First-principles data

r2SCAN+rVV10 gives the reaction GeH4(g) → GeH3* + H* (dissociative adsorption) at the two atoms of one dimer (bare Si and bare Si) on clean Si(001)-(2×1) under −3.0% biaxial strain (2.22 nm² supercell) a length of the new Ge-Si bond in the product of 2.37 Å and a length of the new H-Si bond in the product of 1.49 Å.